Computed values

fluorinated m-HfO2(-111) slab with F coverage of 18.3 nm⁻², one impact of a neutral 25 eV Br atom, incident along the normal, on a line that passes 1.14 Å from F 1.0 Å above the top and 1.30 Å from Hf 0.5 Å below the top, slab at 0 K; r²SCAN molecular dynamics (remark: not checked against measurements; one trajectory, not a mean); kinetic energy E_k of Br after scattering from the surface: 1.57 eV; retained energy fraction of reflected Br: 6.3 %; polar emission angle of reflected bromine, measured from the target normal: 8 deg; scattering angle θ of reflected bromine (from the direction of incidence): 172 deg